DFT results

Formula, Space group, System, Functional, Remark, Defect formation energy [eV]
TiCu6Al6, C2/m, "neutral interstitial carbon, 26-atom supercell, elemental reference states", DFT-r2SCAN, -, 1.87
CsCl-type LaTl, Pm-3m, "neutral interstitial boron, La-rich environment, 32 atoms per supercell", vdW-DF3-opt2, doubtful: it includes the strain energy of another functional's geometry, 1.19
GaB4P5, R3m, "neutral H interstitial, 30-atom cell, from the pure elements", DFT (LDA), doubtful: it includes the strain energy of another functional's geometry, 1.21
LiAgCl2, I-42d, "neutral vacant chlorine site, 32-atom supercell, elemental reference states", r2SCAN+D3(BJ), -, 3.67